Calculated properties

Pb3Ba9N2 in P-3m1, no. 164 by DFT (r2SCAN) → interband contribution to ε_2 at 0.5 eV 12, interband contribution to ε_2 at 0.75 eV 12, interband contribution to ε_2 at 1 eV 12, interband contribution to ε_2 at 1.25 eV 11, interband contribution to ε_2 at 1.5 eV 11, interband contribution to ε_2 at 2 eV 19
MgHf2Zr6 in P-6m2 by DFT (r2SCAN) → interband contribution to ε_2 at 3 eV 18, interband contribution to ε_2 at 5 eV 6.6
Ti4CO in I41md, no. 109 by DFT (r2SCAN) → interband contribution to ε_2 at 0.5 eV 56, interband contribution to ε_2 at 0.75 eV 31, interband contribution to ε_2 at 1 eV 26, interband contribution to ε_2 at 1.25 eV 22, interband contribution to ε_2 at 1.5 eV 20, interband contribution to ε_2 at 2 eV 20
MgGd2Ge2 in P4/mbm, no. 127 by DFT (r2SCAN) → interband contribution to ε_2 at 3 eV 15, interband contribution to ε_2 at 5 eV 9.3
IrRuSr2Si2 in P-4m2, no. 115 by DFT (r2SCAN) → interband contribution to ε_2 at 3 eV 7.3, interband contribution to ε_2 at 5 eV 4.9
Nb2BAs in P63/mmc by DFT (r2SCAN) → interband contribution to ε_2 at 3 eV 17, interband contribution to ε_2 at 5 eV 15
Ca2Ir3PdSi4 in P-4m2 by DFT (r2SCAN) → interband contribution to ε_2 at 3 eV 8.7, interband contribution to ε_2 at 5 eV 5.4
AuLa in Cmcm, no. 63 by DFT (r2SCAN) → interband contribution to ε_2 at 0.5 eV 73, interband contribution to ε_2 at 0.75 eV 43, interband contribution to ε_2 at 1 eV 32, interband contribution to ε_2 at 1.25 eV 27, interband contribution to ε_2 at 1.5 eV 20, interband contribution to ε_2 at 2 eV 12
Zr4C3 in C2/m, no. 12 by DFT (r2SCAN) → interband contribution to ε_2 at 3 eV 11, interband contribution to ε_2 at 5 eV 9.1
AlGa3Au4Ba2 in P-4m2, no. 115 by DFT (r2SCAN) → interband contribution to ε_2 at 3 eV 6.5, interband contribution to ε_2 at 5 eV 6.0
V2Zr2C3 in C2/m, no. 12 by DFT (r2SCAN) → interband contribution to ε_2 at 0.5 eV 50, interband contribution to ε_2 at 0.75 eV 40, interband contribution to ε_2 at 1 eV 29, interband contribution to ε_2 at 1.25 eV 24, interband contribution to ε_2 at 1.5 eV 22, interband contribution to ε_2 at 2 eV 18
Ca3Ru2Ge7 in Cmmm by DFT (r2SCAN) → interband contribution to ε_2 at 0.5 eV 65, interband contribution to ε_2 at 0.75 eV 52, interband contribution to ε_2 at 1 eV 35, interband contribution to ε_2 at 1.25 eV 26, interband contribution to ε_2 at 1.5 eV 22, interband contribution to ε_2 at 2 eV 14